Computed values

[r2SCAN with HSE06 band edges] YPS (Pnma), P vacancy, in the growth that favours it most: defect formation energy at the valence band maximum (q = +3) = 1.42 eV, defect formation energy at the valence band maximum (q = +2) = 1.07 eV, defect formation energy at the valence band maximum (q = +1) = 0.86 eV, defect formation energy at the valence band maximum (q = 0) = 1.18 eV, defect formation energy at the valence band maximum (q = -1) = 1.63 eV